Simulation summary

We ran DFT-r2SCAN on the Si-doped (112̄4)[11̄00] symmetric tilt GB in hcp Ru (one solute per 0.65 nm² of boundary area) (remark: not checked against measurements; the host has moments that may be an artifact) and found that its E(solute at its most stable site on either fracture surface) − E(solute on a substitutional site in bulk Ru) is -1.95 eV.